## (100) BaAgGa3 surface (I4mm), 4.5 Å film
r²SCAN results
remark: doubtful
DOS within ~0.2 eV of E_F: 0.657 states/eV per atom

## Zr4NbCN4 (R-3m), neutral B_i defect, 30-atom cell
TM results
DOS within ~0.4 eV of E_F: 0.317 states/eV per atom

## Ca2Pb (Pnma), neutral Cu interstitial, 24-atom cell, Pb-rich
BEEF-vdW results
remark: doubtful: it includes the strain energy of another functional's geometry
formation enthalpy: 1.2 eV

## AlIn2Se3 (P1)
r2SCAN+D3(BJ) results
V/N: 28 A^3/atom

## RhPdZnGa (F-43m)
HSE results
calculated band-gap energy: 0.0 eV

## ScZr2Zn5 (I4/mmm)
GGA-PBEsol results
second-order elastic constant C33: 127.6 GPa
second-order elastic constant C44: 74.14 GPa
Poisson's ratio (Hill): 0.320
polycrystalline longitudinal sound velocity: 4.801 km s⁻¹
polycrystalline transverse sound velocity: 2.470 km s⁻¹
θ_D^el: 322.8 K

## Pt2PdAu9 (P4/mmm), neutral Au-on-Pt antisite, 24-atom cell
HSE results
DOS within ~0.4 eV of E_F: 0.252 states/eV per atom

## In6TeS3Se2 (P3m1)
HSE06+D3(BJ) results
calculated largest spacing between adjacent energy levels near the Fermi level: 0.821 eV
calculated energy gap between occupied and unoccupied states: 0.821 eV

## Cs2Al2P2O9 (P-1), Ga_Al defect, 1 in 4
HISS results
calculated largest spacing between adjacent energy levels near the Fermi level: 7.588 eV
calculated energy gap between occupied and unoccupied states: 7.588 eV

## CaIrGaSn (Cmc21), As_Sn defect, 1 in 8
HSE results
DOS within ~0.4 eV of E_F: 0.349 states/eV per atom

## NbCo2Cu (Fm-3m), Ni_Cu defect, 1 in 8
r²SCAN results
a-axis lattice constant: 5.793 Å
mean distance between the dopant and its 8 nearest neighbours: 2.517 Å
change in cell volume per atom: -0.227 %

## Cs4CdHgTe4 (I222)
MACE-MPA-0+D3(BJ) (machine-learned potential) results
bulk modulus B_0: 17 GPa

## Sc3RuCoGa4 (P3), Al_Ga defect (4-fold site), 1 in 12
GGA-PBEsol results
substitutional energy: 0.1 eV

## CrRu3 (P-6m2), W substituting for Cr, 1 in 9
r²SCAN results
substitutional energy: -0.3 eV

## Li2RhAl (F-43m)
r²SCAN results
remark: doubtful
extinction coefficient at 589 nm: 3.832

## Na2ThAs2 (P-3m1)
HISS results
calculated smallest direct gap: 2.278 eV